DFT results

The Cd-Sn pair (Cd_{In}–Sn_{In}) in InP (q = 0) was studied in r2SCAN (remark: such values missed their lab check, which had only other elements; one k-point can split like atoms by about 0.3 eV), where its indium 3d initial-state chemical shift in binding energy, referenced to the perfect lattice and averaged over the 2 atoms in the lower-valued of 2 distinct sets lying 5.5 Å from the centre of the defect equals -0.13 eV, its mean In 3d BE shift vs. defect-free bulk in the initial-state approximation (2 atoms 5.5 Å from the defect centre, higher-valued of 2 groups at this distance) equals 0.14 eV and its initial-state In 3d core-level binding energy shift relative to the pristine crystal for an atom 6.2 Å from the defect center equals -0.12 eV.